Simulation summary

compound	case	functional	remark	⁸⁹Y isotropic hyperfine coupling constant [MHz]	⁸⁹Y dipolar hyperfine coupling constant T (A∥ = A_iso + 2T) [MHz]
cubic Y2O3	Hf–O defect pair (Hf_Y–O_i), charge 0, spin 1/2, on the Y site with 6 O at a mean 2.28 Å, about C1 symmetry, nucleus: Y with 7 O at 2.23 to 2.52 Å, 2.52 Å from the atom with the most spin	hybrid DFT (HSE06)	this charge is never the stable one; the isotropic part lacks core polarization	-0.52	-1.42